DFT results

MgSc5Ni4 (space group P4/mmm)
functional: PBEsol
remark: without LO-TO splitting
ω<sub>max</sub>(Γ): 299 cm^-1

AgRhTi<sub>4</sub> (space group P4/mmm), (1 1 0) face, 6.4 Å film
functional: r2SCAN
average nearest-neighbour interatomic distance: 2.667 angstrom
film thickness t from the outermost nuclear positions: 4.354 angstrom
shortest interatomic distance: 2.572 angstrom